orthorhombic GeS (space group Pnma, orthorhombic) / Boltzmann equation in r2SCAN+rVV10 / wave-like tunneling fraction of the lattice thermal conductivity at 300 K from the Boltzmann transport equation with r2SCAN 3.00 % / max/min LTC anisotropy at 300 K (DFT-r2SCAN + BTE) 5.81 / minimum principal component of κ<sub>ph</sub>(300 K) from the BTE at the r²SCAN level 1.90 W/mK / average phonon broadening relative to mode frequency at 300 K from the BTE with the r2SCAN functional 1.20 % / average κ<sub>L</sub> at 300 K (BTE, r2SCAN) 5.74 W/mK; vs experiment: thermal conductivity 2 W/(m K) (single crystal, 298 K, approximate)
Cd4TeS3 (space group R3m) / Boltzmann equation in r2SCAN+rVV10 / wave-like tunneling fraction of the lattice thermal conductivity at 300 K from the Boltzmann transport equation with r2SCAN 3.00 % / max/min LTC anisotropy at 300 K (DFT-r2SCAN + BTE) 1.58 / minimum principal component of κ<sub>ph</sub>(300 K) from the BTE at the r²SCAN level 2.70 W/mK / average phonon broadening relative to mode frequency at 300 K from the BTE with the r2SCAN functional 1.80 % / mean phonon thermal conductivity κ<sub>ph</sub> at 300 K calculated using r2SCAN with van der Waals corrections 3.7 W/mK
rhombohedral GaMg<sub>2</sub>SbO<sub>6</sub> (space group R3, rhombohedral) / Boltzmann equation in r2SCAN / wave-like tunneling fraction of the lattice thermal conductivity at 300 K from the Boltzmann transport equation with r2SCAN 2.28 % / max/min LTC anisotropy at 300 K (DFT-r2SCAN + BTE) 1.15 / κ<sub>lat</sub> along the lowest-conductivity axis (T = 300 K, r²SCAN) 11.86 W/mK / average phonon broadening relative to mode frequency at 300 K from the BTE with the r2SCAN functional 1.22 % / average κ<sub>L</sub> at 300 K (BTE, r2SCAN) 12.45 W/mK
Cu2MgSiSeS3 (space group Cm) / Boltzmann equation in r2SCAN / wave-like tunneling fraction of the lattice thermal conductivity at 300 K from the Boltzmann transport equation with r2SCAN 2.54 % / max/min LTC anisotropy at 300 K (DFT-r2SCAN + BTE) 1.18 / minimum principal component of κ<sub>ph</sub>(300 K) from the BTE at the r²SCAN level 4.77 W/mK / average phonon broadening relative to mode frequency at 300 K from the BTE with the r2SCAN functional 2.73 % / Tr(κ<sub>L</sub>)/3 (r2SCAN, T = 300 K) 5.34 W/mK
wurtzite GaP (space group P63mc) / Boltzmann equation in r2SCAN+rVV10 / wave-like tunneling fraction of the lattice thermal conductivity at 300 K from the Boltzmann transport equation with r2SCAN 0.05 % / max/min LTC anisotropy at 300 K (DFT-r2SCAN + BTE) 1.06 / minimum principal component of κ<sub>ph</sub>(300 K) from the BTE at the r²SCAN level 107.93 W/mK / average phonon broadening relative to mode frequency at 300 K from the BTE with the r2SCAN functional 0.51 % / average κ<sub>L</sub> at 300 K (BTE, r2SCAN) 112.05 W/mK; vs experiment: GaP (F-43m): thermal conductivity 110 W/(m K) (298 K, undoped)
orthorhombic CuLaBaTe<sub>3</sub> (space group Pnma, orthorhombic) / Boltzmann equation in r2SCAN+rVV10 / wave-like tunneling fraction of the lattice thermal conductivity at 300 K from the Boltzmann transport equation with r2SCAN 15.21 % / max/min LTC anisotropy at 300 K (DFT-r2SCAN + BTE) 2.32 / minimum principal component of κ<sub>ph</sub>(300 K) from the BTE at the r²SCAN level 0.76 W/mK / average phonon broadening relative to mode frequency at 300 K from the BTE with the r2SCAN functional 3.08 % / average κ<sub>L</sub> at 300 K (BTE, r2SCAN) 1.16 W/mK
orthorhombic AgK<sub>2</sub>P (space group Cmcm, orthorhombic) / Boltzmann equation in r2SCAN / wave-like tunneling fraction of the lattice thermal conductivity at 300 K from the Boltzmann transport equation with r2SCAN 7.46 % / max/min LTC anisotropy at 300 K (DFT-r2SCAN + BTE) 1.40 / minimum principal component of κ<sub>ph</sub>(300 K) from the BTE at the r²SCAN level 1.46 W/mK / average phonon broadening relative to mode frequency at 300 K from the BTE with the r2SCAN functional 2.95 % / Tr(κ<sub>L</sub>)/3 (r2SCAN, T = 300 K) 1.69 W/mK
trigonal La<sub>2</sub>TeS<sub>2</sub> (space group P-3m1, trigonal) / Boltzmann equation in r2SCAN+rVV10 / wave-like tunneling fraction of the lattice thermal conductivity at 300 K from the Boltzmann transport equation with r2SCAN 1.00 % / max/min LTC anisotropy at 300 K (DFT-r2SCAN + BTE) 1.17 / minimum principal component of κ<sub>ph</sub>(300 K) from the BTE at the r²SCAN level 4.65 W/mK / average phonon broadening relative to mode frequency at 300 K from the BTE with the r2SCAN functional 1.30 % / mean phonon thermal conductivity κ<sub>ph</sub> at 300 K calculated using r2SCAN with van der Waals corrections 4.91 W/mK
tetragonal AlMg<sub>2</sub>CuSe<sub>4</sub> (space group I-42m, tetragonal) / Boltzmann equation in r2SCAN / wave-like tunneling fraction of the lattice thermal conductivity at 300 K from the Boltzmann transport equation with r2SCAN 2.44 % / max/min LTC anisotropy at 300 K (DFT-r2SCAN + BTE) 1.04 / minimum principal component of κ<sub>ph</sub>(300 K) from the BTE at the r²SCAN level 5.45 W/mK / average phonon broadening relative to mode frequency at 300 K from the BTE with the r2SCAN functional 1.84 % / Tr(κ<sub>L</sub>)/3 (r2SCAN, T = 300 K) 5.51 W/mK
kesterite-type ZnCu<sub>2</sub>GeTe<sub>4</sub> / Boltzmann equation in r2SCAN+rVV10 / wave-like tunneling fraction of the lattice thermal conductivity at 300 K from the Boltzmann transport equation with r2SCAN 0.88 % / average phonon broadening relative to mode frequency at 300 K from the BTE with the r2SCAN functional 1.10 %
Cd3Te2Se (space group Cc) / Boltzmann equation in r2SCAN+rVV10 / wave-like tunneling fraction of the lattice thermal conductivity at 300 K from the Boltzmann transport equation with r2SCAN 4.47 % / max/min LTC anisotropy at 300 K (DFT-r2SCAN + BTE) 1.14 / minimum principal component of κ<sub>ph</sub>(300 K) from the BTE at the r²SCAN level 3.19 W/mK / average phonon broadening relative to mode frequency at 300 K from the BTE with the r2SCAN functional 3.48 % / average κ<sub>L</sub> at 300 K (BTE, r2SCAN) 3.45 W/mK
tetragonal Ga<sub>2</sub>Sc<sub>2</sub>Y<sub>2</sub>O (space group I4/mmm, tetragonal) / Boltzmann equation in r2SCAN / wave-like tunneling fraction of the lattice thermal conductivity at 300 K from the Boltzmann transport equation with r2SCAN 0.92 % / average phonon broadening relative to mode frequency at 300 K from the BTE with the r2SCAN functional 0.92 %
calcite-type VBO<sub>3</sub> / Boltzmann equation in r2SCAN / wave-like tunneling fraction of the lattice thermal conductivity at 300 K from the Boltzmann transport equation with r2SCAN 1.00 % / r2SCAN average phonon linewidth-to-frequency ratio at 300 K 0.6 %
trigonal MoTeSe (space group P-3m1, trigonal) / Boltzmann equation in r2SCAN+rVV10 / wave-like tunneling fraction of the lattice thermal conductivity at 300 K from the Boltzmann transport equation with r2SCAN 0.14 % / max/min LTC anisotropy at 300 K (DFT-r2SCAN + BTE) 15.95 / minimum principal component of κ<sub>ph</sub>(300 K) from the BTE at the r²SCAN level 1.99 W/mK / average phonon broadening relative to mode frequency at 300 K from the BTE with the r2SCAN functional 0.36 % / mean phonon thermal conductivity κ<sub>ph</sub> at 300 K calculated using r2SCAN with van der Waals corrections 21.81 W/mK
monoclinic Ru<sub>2</sub>Gd<sub>5</sub>O<sub>12</sub> (space group C2/m, monoclinic) / Boltzmann equation in r2SCAN / wave-like tunneling fraction of the lattice thermal conductivity at 300 K from the Boltzmann transport equation with r2SCAN 3.98 % / average phonon broadening relative to mode frequency at 300 K from the BTE with the r2SCAN functional 1.29 %
monoclinic In<sub>3</sub>AsTe<sub>3</sub> (space group Cm, monoclinic) / Boltzmann equation in r2SCAN / wave-like tunneling fraction of the lattice thermal conductivity at 300 K from the Boltzmann transport equation with r2SCAN 1.82 % / average phonon broadening relative to mode frequency at 300 K from the BTE with the r2SCAN functional 1.50 %
monoclinic FeAs<sub>4</sub> (space group C2/m, monoclinic) / Boltzmann equation in r2SCAN / wave-like tunneling fraction of the lattice thermal conductivity at 300 K from the Boltzmann transport equation with r2SCAN 0.18 % / max/min LTC anisotropy at 300 K (DFT-r2SCAN + BTE) 1.41 / minimum principal component of κ<sub>ph</sub>(300 K) from the BTE at the r²SCAN level 20.56 W/mK / average phonon broadening relative to mode frequency at 300 K from the BTE with the r2SCAN functional 0.31 % / Tr(κ<sub>L</sub>)/3 (r2SCAN, T = 300 K) 25.2 W/mK
Mg2CdSe2S (space group Cmc21) / Boltzmann equation in r2SCAN / wave-like tunneling fraction of the lattice thermal conductivity at 300 K from the Boltzmann transport equation with r2SCAN 1.40 % / lattice thermal conductivity anisotropy κ<sub>max</sub>/κ<sub>min</sub> at 300 K (r2SCAN) 1.2 / κ<sub>lat</sub> along the lowest-conductivity axis (T = 300 K, r²SCAN) 6.07 W/mK / r2SCAN average phonon linewidth-to-frequency ratio at 300 K 1.2 % / average κ<sub>L</sub> at 300 K (BTE, r2SCAN) 6.48 W/mK
YCuTe2 (space group P2/m) / Boltzmann equation in r2SCAN+rVV10 / wave-like tunneling fraction of the lattice thermal conductivity at 300 K from the Boltzmann transport equation with r2SCAN 7.87 % / max/min LTC anisotropy at 300 K (DFT-r2SCAN + BTE) 2.03 / minimum principal component of κ<sub>ph</sub>(300 K) from the BTE at the r²SCAN level 1.41 W/mK / average phonon broadening relative to mode frequency at 300 K from the BTE with the r2SCAN functional 3.12 % / mean phonon thermal conductivity κ<sub>ph</sub> at 300 K calculated using r2SCAN with van der Waals corrections 2.1 W/mK
tetragonal Hg<sub>2</sub>Mg<sub>3</sub>Se<sub>5</sub> (space group I-4m2, tetragonal) / Boltzmann equation in r2SCAN / wave-like tunneling fraction of the lattice thermal conductivity at 300 K from the Boltzmann transport equation with r2SCAN 12.10 % / max/min LTC anisotropy at 300 K (DFT-r2SCAN + BTE) 4.10 / κ<sub>lat</sub> along the lowest-conductivity axis (T = 300 K, r²SCAN) 0.339 W/mK / average phonon broadening relative to mode frequency at 300 K from the BTE with the r2SCAN functional 6.46 % / average κ<sub>L</sub> at 300 K (BTE, r2SCAN) 1.04 W/mK
CdAlSbSe (space group R3m) / Boltzmann equation in r2SCAN+rVV10 / wave-like tunneling fraction of the lattice thermal conductivity at 300 K from the Boltzmann transport equation with r2SCAN 0.64 % / max/min LTC anisotropy at 300 K (DFT-r2SCAN + BTE) 1.21 / minimum principal component of κ<sub>ph</sub>(300 K) from the BTE at the r²SCAN level 7.72 W/mK / average phonon broadening relative to mode frequency at 300 K from the BTE with the r2SCAN functional 1.06 % / average κ<sub>L</sub> at 300 K (BTE, r2SCAN) 8.82 W/mK
AgBe2AlTe4 (space group I-42m) / Boltzmann equation in r2SCAN+rVV10 / wave-like tunneling fraction of the lattice thermal conductivity at 300 K from the Boltzmann transport equation with r2SCAN 1.03 % / max/min LTC anisotropy at 300 K (DFT-r2SCAN + BTE) 1.23 / minimum principal component of κ<sub>ph</sub>(300 K) from the BTE at the r²SCAN level 5.86 W/mK / average phonon broadening relative to mode frequency at 300 K from the BTE with the r2SCAN functional 0.92 % / average κ<sub>L</sub> at 300 K (BTE, r2SCAN) 6.75 W/mK
monoclinic Be<sub>2</sub>La<sub>2</sub>O<sub>5</sub> (space group C2/c, monoclinic) / Boltzmann equation in r2SCAN / wave-like tunneling fraction of the lattice thermal conductivity at 300 K from the Boltzmann transport equation with r2SCAN 20.88 % / lattice thermal conductivity anisotropy κ<sub>max</sub>/κ<sub>min</sub> at 300 K (r2SCAN) 1.16 / κ<sub>lat</sub> along the lowest-conductivity axis (T = 300 K, r²SCAN) 2.61 W/mK / r2SCAN average phonon linewidth-to-frequency ratio at 300 K 3.2 % / average κ<sub>L</sub> at 300 K (BTE, r2SCAN) 2.84 W/mK; vs experiment: thermal conductivity 0.047 W/(cm K) (monoclinic, single crystal)
CaWO4 (space group I41/a) / Boltzmann equation in r2SCAN / wave-like tunneling fraction of the lattice thermal conductivity at 300 K from the Boltzmann transport equation with r2SCAN 12.77 % / max/min LTC anisotropy at 300 K (DFT-r2SCAN + BTE) 1.10 / minimum principal component of κ<sub>ph</sub>(300 K) from the BTE at the r²SCAN level 2.66 W/mK / average phonon broadening relative to mode frequency at 300 K from the BTE with the r2SCAN functional 2.76 % / Tr(κ<sub>L</sub>)/3 (r2SCAN, T = 300 K) 2.83 W/mK; vs experiment: thermal conductivity 4.6 W/(m K) (single crystal)
orthorhombic SnMgAsP (space group I2<sub>1</sub>2<sub>1</sub>2<sub>1</sub>, orthorhombic) / Boltzmann equation in r2SCAN / wave-like tunneling fraction of the lattice thermal conductivity at 300 K from the Boltzmann transport equation with r2SCAN 0.58 % / max/min LTC anisotropy at 300 K (DFT-r2SCAN + BTE) 1.08 / κ<sub>lat</sub> along the lowest-conductivity axis (T = 300 K, r²SCAN) 12.8 W/mK / average phonon broadening relative to mode frequency at 300 K from the BTE with the r2SCAN functional 0.79 % / average κ<sub>L</sub> at 300 K (BTE, r2SCAN) 13.36 W/mK
chalcopyrite AlAgS<sub>2</sub> / Boltzmann equation in r2SCAN / wave-like tunneling fraction of the lattice thermal conductivity at 300 K from the Boltzmann transport equation with r2SCAN 15.36 % / max/min LTC anisotropy at 300 K (DFT-r2SCAN + BTE) 1.06 / minimum principal component of κ<sub>ph</sub>(300 K) from the BTE at the r²SCAN level 1.08 W/mK / average phonon broadening relative to mode frequency at 300 K from the BTE with the r2SCAN functional 4.23 % / average κ<sub>L</sub> at 300 K (BTE, r2SCAN) 1.12 W/mK
tetragonal GaMg<sub>2</sub>AgSe<sub>4</sub> (space group I-42m, tetragonal) / Boltzmann equation in r2SCAN+rVV10 / wave-like tunneling fraction of the lattice thermal conductivity at 300 K from the Boltzmann transport equation with r2SCAN 4.04 % / max/min LTC anisotropy at 300 K (DFT-r2SCAN + BTE) 1.07 / minimum principal component of κ<sub>ph</sub>(300 K) from the BTE at the r²SCAN level 2.27 W/mK / average phonon broadening relative to mode frequency at 300 K from the BTE with the r2SCAN functional 1.98 % / average κ<sub>L</sub> at 300 K (BTE, r2SCAN) 2.38 W/mK
orthorhombic InScS<sub>3</sub> (space group Cmc2<sub>1</sub>, orthorhombic) / Boltzmann equation in r2SCAN+rVV10 / wave-like tunneling fraction of the lattice thermal conductivity at 300 K from the Boltzmann transport equation with r2SCAN 2.24 % / r2SCAN+rVV10 anisotropy ratio (max/min) of the lattice thermal conductivity at 300 K 6.01 / minimum principal component of κ<sub>ph</sub>(300 K) from the BTE at the r²SCAN level 1.39 W/mK / mean fractional phonon linewidth ⟨Γ/ω⟩ at T = 300 K from vdW-corrected r²SCAN 1.8 % / average κ<sub>L</sub> at 300 K (BTE, r2SCAN) 5.23 W/mK
tetragonal PaDyO<sub>4</sub> (space group P4/mmm, tetragonal) / Boltzmann equation in r2SCAN / wave-like tunneling fraction of the lattice thermal conductivity at 300 K from the Boltzmann transport equation with r2SCAN 4.00 % / max/min LTC anisotropy at 300 K (DFT-r2SCAN + BTE) 1.23 / minimum principal component of κ<sub>ph</sub>(300 K) from the BTE at the r²SCAN level 9.73 W/mK / r2SCAN average phonon linewidth-to-frequency ratio at 300 K 2.5 % / average κ<sub>L</sub> at 300 K (BTE, r2SCAN) 11.24 W/mK
cubic GeSi<sub>7</sub> (space group P-43m, cubic) / Boltzmann equation in r2SCAN / wave-like tunneling fraction of the lattice thermal conductivity at 300 K from the Boltzmann transport equation with r2SCAN 0.00 % / max/min LTC anisotropy at 300 K (DFT-r2SCAN + BTE) 1.00 / minimum principal component of κ<sub>ph</sub>(300 K) from the BTE at the r²SCAN level 68.61 W/mK / average phonon broadening relative to mode frequency at 300 K from the BTE with the r2SCAN functional 0.30 % / Tr(κ<sub>L</sub>)/3 (r2SCAN, T = 300 K) 68.6 W/mK
rhombohedral LaTlSe<sub>2</sub> (space group R-3m, rhombohedral) / Boltzmann equation in r2SCAN / wave-like tunneling fraction of the lattice thermal conductivity at 300 K from the Boltzmann transport equation with r2SCAN 6.44 % / max/min LTC anisotropy at 300 K (DFT-r2SCAN + BTE) 1.63 / minimum principal component of κ<sub>ph</sub>(300 K) from the BTE at the r²SCAN level 0.77 W/mK / r2SCAN average phonon linewidth-to-frequency ratio at 300 K 3.7 % / Tr(κ<sub>L</sub>)/3 (r2SCAN, T = 300 K) 1.09 W/mK
tetragonal GaMg<sub>2</sub>AgTe<sub>4</sub> (space group I-42m, tetragonal) / Boltzmann equation in r2SCAN / wave-like tunneling fraction of the lattice thermal conductivity at 300 K from the Boltzmann transport equation with r2SCAN 2.69 % / max/min LTC anisotropy at 300 K (DFT-r2SCAN + BTE) 1.01 / minimum principal component of κ<sub>ph</sub>(300 K) from the BTE at the r²SCAN level 2.73 W/mK / average phonon broadening relative to mode frequency at 300 K from the BTE with the r2SCAN functional 1.53 % / Tr(κ<sub>L</sub>)/3 (r2SCAN, T = 300 K) 2.7 W/mK